{"compound": "CH3OH(ads) → CH3O(ads) + H(ads) on Ir(111) at an O precoverage of 9.7 nm⁻²", "system": "1.03 nm² of surface per periodic cell", "method": "RPBE//rev-vdW-DF2", "remark": "the barrier may be too high, as the path starts above the reactants' lowest state; the layer rearranges into a higher form than its reference, and a lower one may exist; the search may have missed a lower arrangement of the layer", "transition-state energy relative to the gas-phase reactant [eV]": 1.63, "change in transition-state energy from the clean surface, with both energies relative to the gas [eV]": 0.87}